Li2MnN2 (space group P-3m1), uniaxial strain ε = +0.75% along [1-100] / PBEsol / largest atomic spin magnetic moment: 2.497 μB / strain energy: 0.433 meV atom⁻¹ / uniaxial normal stress (compression negative): 2.236 GPa
CdMn2Te4Zn (space group Cm), biaxial ε_∥ = +2%, (001) plane / PBE / largest atomic spin magnetic moment: 4.811 μB
Cs6NiO4 (space group P63mc) / r2SCAN / largest atomic spin magnetic moment: 1.620 μB
CrCuHfSe4 (space group P2/m), uniaxial strain ε = +1% along [001] / HSE06 / largest atomic spin magnetic moment: 3.112 μB